## PdB11Si4 [#1], two dopants in close proximity
r2SCAN results
d_min(Pd–Pd): 3.002 Å